Formula; Theory; Remark; Result
gas-phase reaction In(OEt)3 → In(OEt)2 + OEt; ωB97M(2)//PBE0-D3(BJ); not checked against measurements; bond dissociation enthalpy at 298 K 296.2 kJ/mol
gas-phase reaction GeF3Cl → GeF3 + Cl; ωB97M-V//PBE0-D3(BJ); -; "bond dissociation enthalpy at 298 K 386.8 kJ/mol; Gibbs energy of reaction at 298 K and 1 bar 345 kJ/mol; Gibbs energy of reaction at 500 K and 1 bar 317 kJ/mol; Gibbs energy of reaction at 700 K and 1 bar 289 kJ/mol"
gas-phase reaction NiCl2(NH3) → NiCl2 + NH3; ωB97M-V//PBE0-D3(BJ); this method missed its lab check; "bond dissociation enthalpy at 298 K 116.6 kJ/mol; Gibbs energy of reaction at 298 K and 1 bar 81 kJ/mol; Gibbs energy of reaction at 500 K and 1 bar 56 kJ/mol; Gibbs energy of reaction at 700 K and 1 bar 31 kJ/mol"
gas-phase reaction GeMeF3 → GeF3 + Me; CCSD(T)//PBE0-D3(BJ); -; bond dissociation enthalpy at 298 K 370.2 kJ/mol